Simulation summary

| crystal | system | theory | remark | energy relative to the polar Pca21 phase [meV per formula unit] |
|---|---|---|---|---|
| antipolar Pbca-Hf0.5Zr0.5O2 with 6.25% of the host cations replaced by aluminum and 3.12% by tungsten | cell and ions relaxed to zero stress, single Zr15Hf14Al2WO64 SQS cell | r2SCAN | not checked against measurements | 9.3 |